| Compound | Space group | Theory | Remark | B/G ratio | Longitudinal wave speed cL [km s⁻¹] | Speed of sound (transverse waves) [km s⁻¹] | Average sound speed v_avg [km s⁻¹] | Debye temperature [K] | Lower limit of lattice thermal conductivity [W/m-K] |
|---|---|---|---|---|---|---|---|---|---|
| C3H7FeN2O2S | P-1 | r2SCAN+rVV10 | - | 2.56 | 3.00 | 1.52 | 1.70 | 231 | 0.70 |
| RbMnP | P4/nmm | r2SCAN+rVV10 | - | 1.37 | 3.79 | 2.31 | 2.55 | 263 | 0.56 |
| CaPtZn | Pnma | r²SCAN | metallic, and in good metals electrons carry most of the heat | 2.81 | 3.89 | 1.91 | 2.15 | 237 | 0.59 |
| Sr3Fe2RhO9 | P4/mmm | r2SCAN+U | metallic, and in good metals electrons carry most of the heat | 1.71 | 7.03 | 4.03 | 4.48 | 586 | 1.6 |
| Ag5Zn2Al4 | C2/m | r²SCAN | metallic, and in good metals electrons carry most of the heat | 2.66 | 4.48 | 2.24 | 2.51 | 294 | 0.77 |
| Sr2Ca6IrPd | Fm-3m | r²SCAN | metallic, and in good metals electrons carry most of the heat | 1.79 | 3.89 | 2.20 | 2.45 | 219 | 0.42 |
| ordered Zr3In0.75Al0.25 | P4/mmm | r²SCAN | metallic, and in good metals electrons carry most of the heat | 1.79 | 5.02 | 2.84 | 3.16 | 336 | 0.76 |
| La5Ni2Au | I4/mcm | r²SCAN | metallic, and in good metals electrons carry most of the heat | 7.15 | 2.75 | 0.94 | 1.07 | 107 | 0.29 |
| Ca3SiN3F | C2/c | r²SCAN | - | 1.56 | 7.52 | 4.42 | 4.90 | 609 | 1.6 |
| CoGa2TeO8 | Cmmm | r2SCAN+U | - | 1.87 | 7.53 | 4.20 | 4.68 | 646 | 1.9 |
| La2Ag3Au2 | C2/m | r²SCAN | metallic, and in good metals electrons carry most of the heat | 3.37 | 3.28 | 1.51 | 1.70 | 177 | 0.43 |
| CoCr2GeO6 | R3 | r2SCAN+U | - | 2.03 | 8.07 | 4.40 | 4.91 | 683 | 2.1 |
| Ca3LaV4O12 | Pm | r2SCAN+U | metallic, and in good metals electrons carry most of the heat | 1.88 | 8.16 | 4.55 | 5.06 | 676 | 1.9 |
| BaLaPd2Zn2 | P-3m1 | r²SCAN | metallic, and in good metals electrons carry most of the heat | 5.27 | 3.21 | 1.25 | 1.41 | 145 | 0.37 |
| V2Se3 | P21/m | r²SCAN | - | 1.50 | 4.58 | 2.72 | 3.01 | 330 | 0.76 |
| Zr2MoGa | P4/mmm | r²SCAN | metallic, and in good metals electrons carry most of the heat | 2.75 | 5.06 | 2.51 | 2.81 | 315 | 0.79 |
| Zn3Fe3(AsO4)4 | P21/c | r2SCAN+U | - | 2.17 | 4.74 | 2.54 | 2.83 | 363 | 1.0 |
| Y2Ag2In3 | C2/m | r²SCAN | metallic, and in good metals electrons carry most of the heat | 2.11 | 4.04 | 2.18 | 2.43 | 253 | 0.57 |
| Nd2ScSi2 | P4/mbm | r²SCAN | metallic, and in good metals electrons carry most of the heat | 1.40 | 5.36 | 3.24 | 3.58 | 369 | 0.79 |
| Y3AgZn8 | R3m | r²SCAN | metallic, and in good metals electrons carry most of the heat | 2.47 | 4.20 | 2.15 | 2.41 | 274 | 0.69 |
| Mg5AuZn2 | I4/mcm | r²SCAN | metallic, and in good metals electrons carry most of the heat | 1.89 | 4.46 | 2.48 | 2.77 | 308 | 0.74 |
| HfAu8 | I4/mmm | r²SCAN | metallic, and in good metals electrons carry most of the heat | 6.78 | 3.14 | 1.10 | 1.25 | 143 | 0.44 |
| MgFeIr6 | P4/mmm | r²SCAN | metallic, and in good metals electrons carry most of the heat | 2.14 | 5.00 | 2.69 | 3.00 | 369 | 0.99 |
| C14H13NO4 | Pc | r2SCAN+rVV10 | - | 3.07 | 3.67 | 1.75 | 1.97 | 280 | 0.92 |